Ba2Mn2O5 (C2) was studied in r2SCAN meta-GGA, where its max. AM spin splitting equals 0.20 eV, its average AM spin splitting equals 0.038 eV and its energy of the lowest non-altermagnetic order relative to the lowest altermagnetic order equals 7.9 meV per magnetic atom.